First-principles data

trigonal LaPaNi2Si2 (P-3m1); r2SCAN; mean energy of a set of vacancies: 2.33 eV
orthorhombic HoNiSi2 (Cmcm); r2SCAN; mean energy of a set of vacancies: 1.82 eV
B2 TiCo; r2SCAN; mean energy of a set of vacancies: 2.01 eV
orthorhombic Y2AlSi (Amm2); r2SCAN; mean energy of a set of vacancies: 2.28 eV
hexagonal SrZnGe (P63/mmc); r2SCAN; mean energy of a set of vacancies: 1.90 eV
tetragonal TaNi (P4/nmm); r2SCAN; mean energy of a set of vacancies: 2.36 eV
Ti6Ru6OsAl (R-3); r2SCAN; mean energy of a set of vacancies: 3.28 eV
Lu2TiTa2Si4 (P41212); r2SCAN; mean energy of a set of vacancies: 2.84 eV
cubic Ho4IrAl (F-43m); r2SCAN; mean energy of a set of vacancies: 1.60 eV
tetragonal Ti3Mo2Tc2 (I4/mmm); r2SCAN; mean energy of a set of vacancies: 2.51 eV
hexagonal Hf5Si3 (P63/mcm); r2SCAN; mean energy of a set of vacancies: 2.26 eV
Lu2CuGa3 (P3m1); r2SCAN; mean energy of a set of vacancies: 1.47 eV
orthorhombic NbNi2 (Immm); r2SCAN; mean energy of a set of vacancies: 1.87 eV
hexagonal NbMnSi (P-62m); r2SCAN; mean energy of a set of vacancies: 2.17 eV
Ti2CoAl3 (P63/mmc); r2SCAN; mean energy of a set of vacancies: 2.30 eV
Zr8ZnAl5 (Cmmm); r2SCAN; mean energy of a set of vacancies: 2.25 eV
Pt7AuSb16 (P-1); r2SCAN+rVV10; mean energy of a set of vacancies: 2.10 eV
orthorhombic MgRuSi (Pnma); r2SCAN; mean energy of a set of vacancies: 2.12 eV
tetragonal SrAu2Zn9 (I41/amd); r2SCAN; mean energy of a set of vacancies: 0.88 eV
tetragonal NbAu3 (I4/mmm); r2SCAN; mean energy of a set of vacancies: 0.93 eV
monoclinic Pd2Ag5Au5 (C2/m); r2SCAN; mean energy of a set of vacancies: 0.79 eV
Ca6MgGa5 (Cmmm); r2SCAN; mean energy of a set of vacancies: 0.27 eV
orthorhombic CaCu2Be2Si (Cmmm); PBEsol; mean energy of a set of vacancies: 1.43 eV
orthorhombic TiV2Tc2Co (Cmmm); r2SCAN; mean energy of a set of vacancies: 2.76 eV
tetragonal LaTcRuSi2 (I-4m2); r2SCAN; mean energy of a set of vacancies: 2.88 eV
orthorhombic Zr3Ni (Cmcm); r2SCAN; mean energy of a set of vacancies: 1.88 eV
orthorhombic Ta2ReFeAl2 (Cmcm); r2SCAN; mean energy of a set of vacancies: 2.49 eV
tetragonal TiAl2Ge (I4/mmm); r2SCAN; mean energy of a set of vacancies: 0.75 eV
tetragonal Sc3Cu5 (P4/mmm); PBEsol; mean energy of a set of vacancies: 1.45 eV
monoclinic V2Ni7 (C2/m); r2SCAN; mean energy of a set of vacancies: 1.84 eV
Mn4GeSi3 (R3); r2SCAN; mean energy of a set of vacancies: 1.36 eV
LaTaNi2Si2 (P-6m2); r2SCAN; mean energy of a set of vacancies: 2.60 eV